With transition-state theory on optB88-vdW//r2SCAN+rVV10, we obtain for the reaction [C6H5N]H* + HfCl4 → [C6H5N]HfCl3* + HCl at a full inhibitor layer of aniline (bound by aniline → C6H6N* + ½ H2; 2.7 per nm²), less one molecule per cell, on clean (110) facet of W (cell footprint 1.48 nm², gas pressure set to 10 Pa) (remark: not checked against measurements; from a constrained structure, not a true saddle; with estimated vibrations) a Arrhenius activation energy of the reaction from the adsorbed state (250 °C) of 1.15 eV, a log10 of the rate constant of the reaction from the adsorbed state in s⁻¹ (250 °C) of 2.1 and a log10 of the reaction probability per collision (250 °C) of 0.0.
Calculations on the reaction O-H* + TiBr4 → O-TiBr3* + HBr at a full inhibitor layer of (dimethylamino)trimethylsilane (bound by SiMe3(NMe2) + H* → SiC3H9* + C2H7N; 2.8 per nm²), less one molecule per cell, on a-SiO₂ with a surface OH coverage of 4.1 per nm² (cell footprint 1.45 nm², gas pressure set to 10 Pa) with transition-state theory on HSE06-D3(BJ)//r2SCAN+rVV10 (remark: not checked against measurements; one patch of a glass that a learned potential made; the slab has a lower form; with estimated vibrations) yield a Arrhenius activation energy of the reaction from the adsorbed state (400 °C) of 0.73 eV, a log10 of the rate constant of the reaction from the adsorbed state in s⁻¹ (400 °C) of 7.3, a log10 of the reverse rate constant in s⁻¹ (400 °C) of 8.9, a Arrhenius activation energy of desorption of the gaseous product (400 °C) of 0.27 eV, a log10 of the rate constant of desorption of the gaseous product in s⁻¹ (400 °C) of 13.0 and a log10 of the reaction probability per collision (400 °C) of -5.1.
Calculations on the reaction [C2H6N]* + Ru(EtCp)2 → EtCp* + [C2H6N]Ru(EtCp) (Ru(EtCp)2 = bis(ethylcyclopentadienyl)ruthenium) at a full inhibitor layer of (dimethylamino)trimethylsilane (bound by SiMe3(NMe2) → SiC3H9* + C2H6N*; 0.8 per nm²) on amorphous HfO₂ with no terminating surface groups (cell footprint 1.19 nm², gas pressure set to 10 Pa) with transition-state theory on rev-vdW-DF2//r2SCAN+rVV10 (remark: not checked against measurements; an unconfirmed saddle; one patch of a glass that a learned potential made; with estimated vibrations) yield a Arrhenius activation energy of the reaction from the adsorbed state (250 °C) of 3.62 eV, a log10 of the rate constant of the reaction from the adsorbed state in s⁻¹ (250 °C) of -21.0 and a log10 of the reaction probability per collision (250 °C) of -31.4.
With transition-state theory on rev-vdW-DF2//r2SCAN+rVV10, we obtain for the reaction Ru(EtCp)2 → C14H17Ru* + H* (by C-H scission, on the surface's metal atoms; Ru(EtCp)2 = bis(ethylcyclopentadienyl)ruthenium) at a full inhibitor layer of p-toluidine (bound by toluidine → C7H8N* + ½ H2; 5.6 per nm²), less one molecule per cell, on bare TiN(100) (1.78 nm² cell, gas at 10 Pa) (remark: not checked against measurements; from a constrained structure, not a true saddle; with estimated vibrations) a Arrhenius activation energy of the reaction from the adsorbed state (250 °C) of 4.15 eV, a log10 of the rate constant of the reaction from the adsorbed state in s⁻¹ (250 °C) of -26.5 and a log10 of the reaction probability per collision (250 °C) of -39.6.
Calculations on the reaction Ru(dmpd)2 → C14H21Ru* + H* (by C-H scission; Ru(dmpd)2 = bis(2,4-dimethylpentadienyl)ruthenium) at a full inhibitor layer of aniline (bound by aniline → C6H6N* + ½ H2; 5.4 per nm²), less one molecule per cell, on clean (111) facet of Cu (cell footprint 1.48 nm², gas pressure set to 10 Pa) with transition-state theory on r2SCAN+rVV10 (remark: not checked against measurements; with estimated vibrations) yield a Arrhenius activation energy of the reaction from the adsorbed state (250 °C) of 3.18 eV, a log10 of the prefactor of the reaction from the adsorbed state in s⁻¹ (250 °C) of 14.4, a log10 of the rate constant of the reaction from the adsorbed state in s⁻¹ (250 °C) of -16.3 and a log10 of the reaction probability per collision (250 °C) of -30.7.
Calculations on the reaction Hf(NMe2)4 → C8H23HfN4* + H* (by C-H scission; Hf(NMe2)4 = tetrakis(dimethylamido)hafnium) at a full inhibitor layer of pentanenitrile (bound by BuCN → C5H8N* + ½ H2; 2.5 per nm²) on clean (0001) facet of Ru (cell footprint 1.57 nm², gas pressure set to 10 Pa) with transition-state theory on optB88-vdW//r2SCAN+rVV10 (remark: not checked against measurements; with estimated vibrations) yield a Arrhenius activation energy of the reaction from the adsorbed state (250 °C) of 0.47 eV, a log10 of the rate constant of the reaction from the adsorbed state in s⁻¹ (250 °C) of 4.1, a log10 of the reverse rate constant in s⁻¹ (250 °C) of 8.8 and a log10 of the reaction probability per collision (250 °C) of -6.5.